DFT results

According to transition-state theory on rev-vdW-DF2//r²SCAN+rVV10, the reaction O-H* + HfCp(NMe2)3 → O-Hf(C5H5)(NMe2)2* + HNMe2 (HfCp(NMe2)3 = (cyclopentadienyl)tris(dimethylamido)hafnium) at a full inhibitor layer of 1,2,4-triazole (bound by triazole + OH* → C2H2N3* + H2O; 4.2 per nm²) on a-HfO2 (6.7 OH/nm²) (1.19 nm² cell, gas at 10 Pa) (remark: not checked against measurements; a surface atom is drawn up, over an unknown barrier; from a constrained structure, not a true saddle; one patch of a glass that a learned potential made; with estimated vibrations) has a log10 of the net rate per site in s⁻¹ at 150 °C, ignoring competing reactions of -26.8, a log10 of the net rate per site in s⁻¹ at 250 °C, ignoring competing reactions of -23.1 and a log10 of the net rate per site in s⁻¹ at 350 °C, ignoring competing reactions of -20.5. At the transition-state theory on rev-vdW-DF2//r²SCAN+rVV10 level, the reaction Ru(tmm)(CO)3 → C7H5O3Ru* + H* (by C-H scission; Ru(tmm)(CO)3 = tricarbonyl(trimethylenemethane)ruthenium) at a full inhibitor layer of butanal (bound by butanal → C4H7O* + ½ H2; 4.0 per nm²), less one molecule per cell, on bare W(110) (1.48 nm² cell, gas at 10 Pa) (remark: not checked against measurements; from a constrained structure, not a true saddle; no path to this product was searched; the inhibitors move aside, over an unknown barrier; the top may be a constrained point on the way into the layer; with estimated vibrations) shows a log10 of the net rate per site in s⁻¹ at 150 °C, ignoring competing reactions of -7.4, a log10 of the net rate per site in s⁻¹ at 250 °C, ignoring competing reactions of -6.7 and a log10 of the net rate per site in s⁻¹ at 350 °C, ignoring competing reactions of -6.1. According to transition-state theory on optB88-vdW//r²SCAN+rVV10, the reaction [C6H5O3P]H* + MoCl5 → [C6H5O3P]MoCl4* + HCl at a full inhibitor layer of phenylphosphonic acid (bound by PhPO3H2 + OH* → PC6H6O3* + H2O; 3.6 per nm²) on a-Al2O3 (7.2 OH/nm²) (1.11 nm² cell, gas at 10 Pa) (remark: not checked against measurements; a chelated product may be lower; one patch of a glass that a learned potential made; the slab has a lower form; with estimated vibrations) has a log10 of the net rate per site in s⁻¹ at 250 °C, ignoring competing reactions of -13.1, a log10 of the net rate per site in s⁻¹ at 400 °C, ignoring competing reactions of -10.7 and a log10 of the net rate per site in s⁻¹ at 550 °C, ignoring competing reactions of -9.2. According to transition-state theory on rev-vdW-DF2//r²SCAN+rVV10, the reaction O-H* + SiH2I2 → O-SiHI2* + H2 at a full inhibitor layer of (dimethylamino)trimethylsilane (bound by SiMe3(NMe2) + H* → SiC3H9* + C2H7N; 2.8 per nm²) on a-SiO2 (4.1 OH/nm²) (1.45 nm² cell, gas at 10 Pa) (remark: not checked against measurements; one patch of a glass that a learned potential made; the slab has a lower form; with estimated vibrations) has a log10 of the net rate per site in s⁻¹ at 250 °C, ignoring competing reactions of -20.0, a log10 of the net rate per site in s⁻¹ at 400 °C, ignoring competing reactions of -15.7 and a log10 of the net rate per site in s⁻¹ at 550 °C, ignoring competing reactions of -13.0. At the transition-state theory on optB88-vdW//r²SCAN+rVV10 level, the reaction [C6H5N]H* + Y(MeCp)3 → [C6H5N]Y(MeCp)2* + MeCpH (Y(MeCp)3 = tris(methylcyclopentadienyl)yttrium) at a full inhibitor layer of aniline (bound by aniline → C6H6N* + ½ H2; 4.5 per nm²), less one molecule per cell, on bare TiN(100) surface (1.78 nm² cell, gas at 10 Pa) (remark: not checked against measurements; from a constrained structure, not a true saddle; the final products' energy is unknown; with estimated vibrations) shows a log10 of the net rate per site in s⁻¹ at 150 °C, ignoring competing reactions of -35.5, a log10 of the net rate per site in s⁻¹ at 250 °C, ignoring competing reactions of -29.2 and a log10 of the net rate per site in s⁻¹ at 350 °C, ignoring competing reactions of -24.9. According to transition-state theory on r²SCAN+rVV10, the reaction [C4H10O3Si]H* + HfCp(NMe2)3 → [C4H10O3Si]Hf(C5H5)(NMe2)2* + HNMe2 (HfCp(NMe2)3 = (cyclopentadienyl)tris(dimethylamido)hafnium) at a full inhibitor layer of butyltrihydroxysilane (bound by Si(nBu)(OH)3 → SiC4H11O3* + ½ H2; 5.1 per nm²), less one molecule per cell, on clean Ru(0001) (1.57 nm² cell, gas at 10 Pa) (remark: not checked against measurements; a product has no bond to the surface, and might desorb; an unconfirmed saddle; the reference layer relaxed to a lower form; the separated products may be too high; with estimated vibrations) has a log10 of the net rate per site in s⁻¹ at 150 °C, ignoring competing reactions of -15.4, a log10 of the net rate per site in s⁻¹ at 250 °C, ignoring competing reactions of -13.8 and a log10 of the net rate per site in s⁻¹ at 350 °C, ignoring competing reactions of -12.6. At the transition-state theory on r²SCAN+rVV10 level, the reaction RuCpEt(CO)2 → Ru(C5H5)Et(CO)* + CO* (RuCpEt(CO)2 = dicarbonyl(cyclopentadienyl)(ethyl)ruthenium) at a full inhibitor layer of butanethiol (bound by BuSH → C4H9S* + ½ H2; 6.1 per nm²), less one molecule per cell, on clean Cu(111) (1.48 nm² cell, gas at 10 Pa) (remark: not checked against measurements; the product can fall back, so it assumes a further step that takes 1 s; with estimated vibrations) shows a log10 of the net rate per site in s⁻¹ at 150 °C, ignoring competing reactions of -38.3, a log10 of the net rate per site in s⁻¹ at 250 °C, ignoring competing reactions of -33.7 and a log10 of the net rate per site in s⁻¹ at 350 °C, ignoring competing reactions of -30.5. According to transition-state theory on optB88-vdW//r²SCAN+rVV10, the reaction Si-H* + MoO2Cl2 → Si-MoO2Cl* + HCl on Si(110), with one H on each top Si atom (1.25 nm² cell, gas at 10 Pa) (remark: r2SCAN+rVV10 missed its lab check on sticking probabilities; a higher saddle may lie on the way; a spin crossing wasn't calculated; an unconfirmed saddle; from a constrained structure, not a true saddle; the product isn't quite the equation's) has a log10 of the net rate per site in s⁻¹ at 150 °C, ignoring competing reactions of -15.9, a log10 of the net rate per site in s⁻¹ at 250 °C, ignoring competing reactions of -12.8, a log10 of the net rate per site in s⁻¹ at 350 °C, ignoring competing reactions of -10.7 and a log10 of the net rate per site in s⁻¹ at 450 °C, ignoring competing reactions of -9.2. At the transition-state theory on optB88-vdW//r²SCAN+rVV10 level, the reaction Ru(EtCp)2 → Ru(EtCp)* + EtCp* (Ru(EtCp)2 = bis(ethylcyclopentadienyl)ruthenium) at a full inhibitor layer of (dimethylamino)trimethylsilane (bound by SiMe3(NMe2) → SiC5H14N* + ½ H2; 1.9 per nm²), less one molecule per cell, on clean Ir(111) (1.59 nm² cell, gas at 10 Pa) (remark: not checked against measurements; from a constrained structure, not a true saddle; the product can fall back, so it assumes a further step that takes 1 s; with estimated vibrations) shows a log10 of the net rate per site in s⁻¹ at 150 °C, ignoring competing reactions of 2.6, a log10 of the net rate per site in s⁻¹ at 250 °C, ignoring competing reactions of 0.7 and a log10 of the net rate per site in s⁻¹ at 350 °C, ignoring competing reactions of -1.7. At the transition-state theory on r²SCAN+rVV10 level, the reaction MoO2Cl2 → MoO2Cl* + Cl* at a full inhibitor layer of (dimethylamino)trimethylsilane (bound by SiMe3(NMe2) → SiC5H14N* + ½ H2; 2.0 per nm²) on bare tetragonal W2N(001), of the β-Mo2N type (1.46 nm² cell, gas at 10 Pa) (remark: not checked against measurements; from a constrained structure, not a true saddle; its electronic state is in doubt; the product can fall back, so it assumes a further step that takes 1 s; the slab has a lower form; with estimated vibrations) shows a log10 of the net rate per site in s⁻¹ at 250 °C, ignoring competing reactions of -1.5, a log10 of the net rate per site in s⁻¹ at 400 °C, ignoring competing reactions of -1.0 and a log10 of the net rate per site in s⁻¹ at 550 °C, ignoring competing reactions of -0.7. According to transition-state theory on optB88-vdW//r²SCAN+rVV10, the reaction Ru(EtCp)2 → Ru(EtCp)* + EtCp* (Ru(EtCp)2 = bis(ethylcyclopentadienyl)ruthenium) at a full inhibitor layer of (dimethylamino)trimethylsilane (bound by SiMe3(NMe2) → SiC5H14N* + ½ H2; 2.0 per nm²), less one molecule per cell, on clean Rh(111) (0.99 nm² cell, gas at 10 Pa) (remark: not checked against measurements; crowded by its periodic images; from a constrained structure, not a true saddle; its electronic state is in doubt; r2SCAN+rVV10's magnetism here may be an artefact; with estimated vibrations) has a log10 of the net rate per site in s⁻¹ at 150 °C, ignoring competing reactions of -1.8, a log10 of the net rate per site in s⁻¹ at 250 °C, ignoring competing reactions of -1.7 and a log10 of the net rate per site in s⁻¹ at 350 °C, ignoring competing reactions of -1.8. According to transition-state theory on HSE06-D3(BJ)//r²SCAN+rVV10, the reaction Mo(cht)(CO)3 → Mo(cht)(CO)2* + CO (Mo(cht)(CO)3 = tricarbonyl(cycloheptatriene)molybdenum) on hydroxylated monoclinic ZrO2(-111), with 4.5 bridging OH per nm² (1.33 nm² cell, gas at 10 Pa) (remark: r2SCAN+rVV10 missed its lab check on sticking probabilities; a lower, reacted state exists; includes a rearrangement of the surface; the saddle may be that of another motion; with estimated vibrations) has a log10 of the net rate per site in s⁻¹ at 150 °C, ignoring competing reactions of -10.9, a log10 of the net rate per site in s⁻¹ at 250 °C, ignoring competing reactions of -9.2, a log10 of the net rate per site in s⁻¹ at 350 °C, ignoring competing reactions of -8.0 and a log10 of the net rate per site in s⁻¹ at 450 °C, ignoring competing reactions of -7.2. At the transition-state theory on rev-vdW-DF2//r²SCAN+rVV10 level, the reaction CoCp(CO)2 → C7H4CoO2* + H* (by C-H scission; CoCp(CO)2 = dicarbonyl(cyclopentadienyl)cobalt) on bare Mo(110) (1.12 nm² cell, gas at 10 Pa) (remark: this method missed its lab check on sticking probabilities; a structure isn't fully relaxed; assumes that the H is carried off; the adsorbed molecule has a nearly broken bond; with estimated vibrations) shows a log10 of the net rate per site in s⁻¹ at 150 °C, ignoring competing reactions of 4.2, a log10 of the net rate per site in s⁻¹ at 250 °C, ignoring competing reactions of 4.2, a log10 of the net rate per site in s⁻¹ at 350 °C, ignoring competing reactions of 4.2 and a log10 of the net rate per site in s⁻¹ at 450 °C, ignoring competing reactions of 4.2. At the transition-state theory on rev-vdW-DF2//r²SCAN+rVV10 level, the reaction [C6H6N]* + Ru(tmm)(CO)3 → [C6H6N]Ru(tmm)(CO)2* + CO (Ru(tmm)(CO)3 = tricarbonyl(trimethylenemethane)ruthenium) at a full inhibitor layer of aniline (bound by aniline → C6H6N* + H*; 3.6 per nm²) on bare CoSi2(111) with the surface stacking sequence Si/Co/Si (1.10 nm² cell, gas at 10 Pa) (remark: not checked against measurements; from a constrained structure, not a true saddle; the final products' energy is unknown; with estimated vibrations) shows a log10 of the net rate per site in s⁻¹ at 150 °C, ignoring competing reactions of -60.6, a log10 of the net rate per site in s⁻¹ at 250 °C, ignoring competing reactions of -49.6 and a log10 of the net rate per site in s⁻¹ at 350 °C, ignoring competing reactions of -42.1. According to transition-state theory on HSE06-D3(BJ)//r²SCAN+rVV10, the reaction N-H* + Ru(EtCp)2 → N-Ru(EtCp)* + EtCpH (Ru(EtCp)2 = bis(ethylcyclopentadienyl)ruthenium) at a full inhibitor layer of pinacolborane (bound by HBpin + H* → BC6H12O2* + H2; 1.7 per nm²) on amorphous Si3N4 with 4.3 NH2 and 4.3 NH per nm² (1.16 nm² cell, gas at 10 Pa) (remark: not checked against measurements; its edge-sharing tetrahedra may be unusually reactive; one patch of a glass that a learned potential made; the slab has a lower form; with estimated vibrations) has a log10 of the net rate per site in s⁻¹ at 150 °C, ignoring competing reactions of -27.3, a log10 of the net rate per site in s⁻¹ at 250 °C, ignoring competing reactions of -21.4 and a log10 of the net rate per site in s⁻¹ at 350 °C, ignoring competing reactions of -17.8. According to transition-state theory on r²SCAN+rVV10, the reaction Mo(MeCp)(CO)2(NO) → Mo(CO)2(NO)* + MeCp* (Mo(MeCp)(CO)2(NO) = dicarbonyl(methylcyclopentadienyl)(nitrosyl)molybdenum) on a-Ta2O5 (4.7 OH/nm²) (1.27 nm² cell, gas at 10 Pa) (remark: this method missed its lab check on sticking probabilities; one patch of a glass that a learned potential made; the product can fall back, so it assumes a further step that takes 1 s; the saddle may be that of another motion; the slab has a lower form; with estimated vibrations) has a log10 of the net rate per site in s⁻¹ at 150 °C, ignoring competing reactions of -9.1, a log10 of the net rate per site in s⁻¹ at 250 °C, ignoring competing reactions of -10.0, a log10 of the net rate per site in s⁻¹ at 350 °C, ignoring competing reactions of -10.8 and a log10 of the net rate per site in s⁻¹ at 450 °C, ignoring competing reactions of -11.4. According to transition-state theory on r²SCAN+rVV10, the reaction O-H* + Ru(tmm)(CO)3 → O-Ru(CO)3(tmm·H)* (Ru(tmm)(CO)3 = tricarbonyl(trimethylenemethane)ruthenium) at a full inhibitor layer of (dimethylamino)trimethylsilane (bound by SiMe3(NMe2) + H* → SiC3H9* + C2H7N; 2.5 per nm²) on disordered RuO2 on Ru(0001) with an OH density of 3.8 nm⁻² (ruthenium native-oxide model) (1.57 nm² cell, gas at 10 Pa) (remark: not checked against measurements; a surface atom is drawn up, over an unknown barrier; from a constrained structure, not a true saddle; one patch of a glass that a learned potential made; the product can fall back, so it assumes a further step that takes 1 s; the true top may be higher; with estimated vibrations) has a log10 of the net rate per site in s⁻¹ at 150 °C, ignoring competing reactions of -25.1. At the transition-state theory on r²SCAN+rVV10 level, the reaction Ru(tmm)(CO)3 → C7H5O3Ru* + H* (by C-H scission; Ru(tmm)(CO)3 = tricarbonyl(trimethylenemethane)ruthenium) at a full inhibitor layer of butylphosphonic acid (bound by BuPO3H2 → PC4H10O3* + ½ H2; 5.4 per nm²) on clean Co(0001) (1.47 nm² cell, gas at 10 Pa) (remark: not checked against measurements; from a constrained structure, not a true saddle; the final products' energy is unknown; the inhibitors move aside, over an unknown barrier; with estimated vibrations) shows a log10 of the net rate per site in s⁻¹ at 150 °C, ignoring competing reactions of -84.6, a log10 of the net rate per site in s⁻¹ at 250 °C, ignoring competing reactions of -68.7 and a log10 of the net rate per site in s⁻¹ at 350 °C, ignoring competing reactions of -57.9. According to transition-state theory on HSE06-D3(BJ)//r²SCAN+rVV10, the reaction MoCl5 → MoCl4* + Cl* at a full inhibitor layer of acetic acid (bound by AcOH + OH* → C2H3O2* + H2O; 3.4 per nm²) on amorphous WO3 with 4.1 OH per nm² (a model of tungsten's native oxide) (1.46 nm² cell, gas at 10 Pa) (remark: not checked against measurements; one patch of a glass that a learned potential made; the product can fall back, so it assumes a further step that takes 1 s; with estimated vibrations) has a log10 of the net rate per site in s⁻¹ at 250 °C, ignoring competing reactions of 0.6, a log10 of the net rate per site in s⁻¹ at 400 °C, ignoring competing reactions of -2.5 and a log10 of the net rate per site in s⁻¹ at 550 °C, ignoring competing reactions of -4.5.